1. O at the Σ3 (111)[1-10] symmetric tilt grain boundary of bcc W, 0.70 nm² per solute atom: DFT (r2SCAN) (remark: not checked against measurements) solute segregation energy at the fracture surface, lowest-energy site of both surfaces, relative to an interstitial site in bulk W (negative means attraction to the surface) -4.45 eV
2. N at the W(001)/TiN(001) coincidence interface, Γ = 1/0.80 atoms/nm², 8:9 interface supercell, twisted by 45°, TiN lattice strained -0.2% and -0.2%: DFT (r2SCAN) (remark: not checked against measurements; an idealized interface, with no sites tried inside the TiN) surface segregation energy of an interstitial solute from bulk W onto the W fracture surface (< 0 when bound) -4.17 eV